First-principles data

- cation-codoped polar orthorhombic HfO2 containing Al (9.38% of cation sites) and V (9.38% of cation sites), zero stress, one Hf26Al3V3O64 special quasirandom structure (SQS): r2SCAN+rVV10 (remark: not checked against measurements) average ion-clamped dielectric constant ε∞ 4.95
- polar Pca2₁ Hf0.25Zr0.75O2 containing Ba on 3.12% of cation sites together with compensating O-site vacancies on 1.56% of O sites, zero stress, one Zr24Hf7BaO63 special quasirandom structure (SQS): PBEsol (remark: not checked against measurements) average ion-clamped dielectric constant ε∞ 5.40
- t-phase HfO2 (space group P42/nmc) with 6.25 cation% Ca and 6.25 cation% W, zero stress, one Hf28Ca2W2O64 special quasirandom structure (SQS): r²SCAN (remark: not checked against measurements; the tetragonal cell is distorted, and is tetragonal only on average) average ion-clamped dielectric constant ε∞ 4.70
- monoclinic (P21/c) ZrO2 with Mg on 6.25% of the cation sites and Ta on 12.5% of the cation sites, stress-free, one quasi-random Zr26Ta4Mg2O64 cell: r²SCAN (remark: not checked against measurements) average ion-clamped dielectric constant ε∞ 4.84
- t-phase HfO2 (space group P42/nmc) with 3.12 cation% Si and 3.12 cation% Ce, zero stress, one Hf30SiCeO64 special quasirandom structure (SQS): HSE06 (remark: not checked against measurements; the tetragonal cell is distorted, and is tetragonal only on average) average ion-clamped dielectric constant ε∞ 4.41
- t-phase ZrO2 (space group P42/nmc) with 6.25 cation% Ca and 12.5 cation% Ta, zero stress, one Zr26Ta4Ca2O64 special quasirandom structure (SQS): PBEsol (remark: not checked against measurements; the cell is held, and may deform if free) average ion-clamped dielectric constant ε∞ 5.57
- tetragonal (P42/nmc) HfO2 with V on 12.5% of the cation sites and N on 6.25% of the anion sites, stress-free, one quasi-random Hf28V4O60N4 cell: LDA (remark: not checked against measurements; the tetragonal cell is distorted, and is tetragonal only on average) average ion-clamped dielectric constant ε∞ 5.72
- m-phase Hf0.25Zr0.75O2 (P21/c) with a silicon content of 3.12% of all cations, zero stress, one Zr24Hf7SiO64 special quasirandom structure (SQS): PBEsol (remark: not checked against measurements) average ion-clamped dielectric constant ε∞ 5.16
- tetragonal (P42/nmc) ZrO2 with N on 1.56% of the anion sites and Cl on 1.56% of the anion sites, stress-free, Zr32O62NCl cell: r²SCAN (remark: not checked against measurements; the tetragonal cell is distorted, and is tetragonal only on average) average ion-clamped dielectric constant ε∞ 5.09
- cation-codoped polar orthorhombic Hf0.5Zr0.5O2 containing Ga (3.12% of cation sites) and P (3.12% of cation sites), zero stress, one Hf15Zr15GaPO64 special quasirandom structure (SQS): HSE06 (remark: not checked against measurements) average ion-clamped dielectric constant ε∞ 4.46
- polar Pca2₁ phase of Hf0.5Zr0.5O2 with 12.5 cat.% Ta and N on 6.25% of anion sites, zero stress, one Hf14Zr14Ta4O60N4 special quasirandom structure (SQS): r²SCAN (remark: not checked against measurements) average ion-clamped dielectric constant ε∞ 5.21
- monoclinic ZrO2, space group P21/c, with Ba on 6.25% and Ta on 12.5% of cation sites, zero stress, one Zr26Ta4Ba2O64 special quasirandom structure (SQS): r²SCAN (remark: not checked against measurements) average ion-clamped dielectric constant ε∞ 4.90